First-principles data

ε-iron monosilicide in P2_13 (under biaxial strain of +2% in the (001) plane) was studied in PET-MAD-S 1.6 (machine-learned potential), where its lowest zone-centre optic mode frequency (negative when imaginary) equals 194.6 1/cm.

Within v2-sregTM, hexagonal Ag2Ba2AsP in P-6m2 is found to have a calculated band gap of 0.29 eV.

rhombohedral ZrSiC2 in R3m was studied in r2SCAN, where its cell volume per atom equals 13.4 Å^3/atom.

Within MACE-MPA-0 (machine-learned potential), InSb-IV in Cmcm (+2.4% uniaxial strain along [001]) (remark: doubtful: it relaxed to a cell whose proportions differ from the given one's by over 8%) is found to have a strain energy per atom of 1.168 meV atom⁻¹ and a σ (uniaxial, tension positive) of 0.514 GPa.

rhombohedral Al4HgAs4Se in R3m was studied in PET-OMAD-S+D3(BJ) (machine-learned potential), where its cell volume per atom equals 23.1 Å^3/atom.

tetragonal MgBaSF2 in P4mm was studied in MN12-SX, where its calculated band gap equals 3.95 eV.

Within HSE06, cubic Pt3IrSi8 in Pm-3m is found to have a density of electronic states g(E) within roughly 0.4 eV on either side of the Fermi level of 0.112 states/eV per atom.

stannite InZn2CuS4 (uniaxial strain ∥ [110]: +1.6%) was studied in PET-MAD-S 1.6 (machine-learned potential), where its cell volume per atom equals 20.5 Å^3/atom.

Within mBJ, orthorhombic Mg2RaS2O in Immm is found to have a calculated band gap of 3.36 eV.

Mn2GeS4 in I-42m was studied in PBEsol+SOC, where its net magnetization equals 0.00 Bohr magnetons per atom.

orthorhombic germanium ditelluride in Fdd2 (biaxially strained by +3% in the (001) plane, cell otherwise fixed) was studied in PET-OMat-S+D3(BJ) (machine-learned potential) (remark: without LO-TO splitting), where its top zone-centre optical mode equals 246 1/cm.

h-boron nitride was studied in r2SCAN50, where its calculated band gap equals 8.58 eV. Measurements on BN (P63/mmc) find a band gap of 6.0 eV (hexagonal (α-BN), approximate).